{"compound": "CaCuGa₂Ge", "space_group": "I4mm", "method": "AM05", "remark": "doubtful: it includes the strain energy of another functional's geometry", "formation energy [eV atom⁻¹]": -0.4}
{"compound": "LaRhAl₄Si₂", "space_group": "P4/mmm", "method": "mBEEF", "formation energy [eV atom⁻¹]": -0.7}
{"compound": "cubic perovskite caesium calcium chloride", "method": "DFT (LDA)", "formation energy [eV atom⁻¹]": -2.5}
{"compound": "MoCr₈", "space_group": "I4/mmm", "method": "WC", "remark": "doubtful: it includes the strain energy of another functional's geometry", "formation energy [eV atom⁻¹]": 0.1}
{"compound": "Ba₄SrN₂S₂", "space_group": "C2/m", "method": "DFT-HSE06", "formation energy [eV atom⁻¹]": -1.2}
{"compound": "NaIn₂I₂Cl", "space_group": "C2/c", "method": "PET-OMat-S (machine-learned potential)", "formation energy [eV atom⁻¹]": -1.0}
{"compound": "ScIrPtSn", "space_group": "I-4m2", "method": "r²SCAN+rVV10", "formation energy [eV atom⁻¹]": -0.9}
{"compound": "Ta₂TiIr", "space_group": "Fm3̄m", "method": "DFT-HSE06", "formation energy [eV atom⁻¹]": -0.4}